When CuAl2-type iron digermanide(101) surface (top layer Ge, then Fe) is calculated with r²SCAN, the tensile surface stress averaged over directions is 1.6 N/m.
We ran HSE06 on RbTiBr₃(010) surface (P1̄) (top layer RbBr, then 2 Br, from the bulk band edges) and found that its ionization energy is 4.22 eV.
When zirconium disilicide(021) surface (Cmcm) (top layer Si, then Si and Zr) is calculated with r²SCAN, the work function is 4.82 eV. In the lab, ZrSi2 (Cmcm) shows a work function of 3.95 eV.
We ran r2SCAN with HSE06 band edges on an O-site vacancy (VO) in lead zirconate (Amm2) (Wyckoff site 4e at 0.5, 0.23, 0.15, growth conditions giving the lowest defect formation energy) (remark: further charges may be stable; By its imaginary polar vibration the perfect crystal would distort at 0 K, and these numbers are for the undistorted form) and found that its formation energy with Fermi level in mid gap is 0.61 eV.